With r2SCAN meta-GGA, we obtain for tetragonal Pt<sub>2</sub>Cu<sub>2</sub>Al (I4/mmm, tetragonal) a lowest optical phonon at the zone centre (negative if imaginary) of 76.61 cm⁻¹.
With GAM, we obtain for La4SnPb3O4 (I4mm) (remark: doubtful) a density of states within about 0.4 eV of the Fermi level of 0.430 states/eV per atom.
Calculations on tetragonal Hf<sub>4</sub>Al (I4/m, tetragonal) with SevenNet-0 (machine-learned potential) yield a shear modulus (Hill average) of 10.42 GPa, a Young's modulus (Hill average) of 30.29 GPa, an elastic constant C11 of 138.5 GPa, an elastic constant C12 of 105.8 GPa, an elastic constant C13 of 108.2 GPa and an elastic constant C33 of 104.6 GPa.
With r2SCAN meta-GGA, we obtain for orthorhombic LaMn<sub>2</sub>Ge<sub>2</sub>N (Cmmm, orthorhombic) ((001) biaxial strain, ε = +2%) a volume of 16.4 Å³/atom.